Calculated properties

- NiCaBa (P2_1/m, monoclinic): DFT-PBEsol bulk modulus 18 GPa
- KHCl2 (I4/mcm, tetragonal), keeping the KHBr2 lattice: DFT-r2SCAN average distance from each atom to its closest neighbor 2.043 Å, mean first-shell distance at the Cl site 1.567 Å
- MgLa2FeS6 (R-3): DFT-PBEsol C13 49.96 GPa, C33 96.35 GPa, C44 20.27 GPa, largest atomic spin magnetic moment 1.529 μB, ν (Hill average) 0.368, vL (polycrystal) 4.732 km/s
- GaIn3Au4O8 (P-3m1, trigonal): DFT-PBEsol average volume per atom 13.9 A^3/atom